An O atom (bonded to 1 In, 1 Ga and 1 Zn; 3.74 Å from the defect) at interstitial H (charge +1; as a hydroxyl; nearest metals Zn at 2.6 Å, In at 2.6 Å, In at 2.7 Å, Zn at 2.9 Å and Zn at 3.1 Å) in low-density amorphous InGaZnO4 (5.24 g/cm³) was studied in r²SCAN (remark: not checked against measurements; a learned potential made the glass; without the cell's charged background, about 0.2 eV higher per unit of positive charge; with the core hole its sign may differ), where its initial-state chemical shift of the O 1s binding energy from its mean in the defect-free film equals -0.35 eV and its defect-induced initial-state shift in the O 1s binding energy of the same atom equals 0.26 eV.